With PBEsol, we obtain for the band of the bend of OH bonded to Ga (2 modes per cell) at the reacting site before the step Ga-O-H* + HfCl4 → Ga-O-HfCl3* + HCl (earlier: GaMe3 binds at O-H and loses Me as CH4, then H2O replaces the grafted group's Me with OH, releasing CH4 (twice)) on SiO2(101) (α-cristobalite, 4.9 single silanols/nm²) (1.6 nm² supercell) (remark: not checked against measurements; another conformer than in r2SCAN+rVV10) an IR band intensity per simulation cell (electric field along the surface normal) of 4.3 km/mol.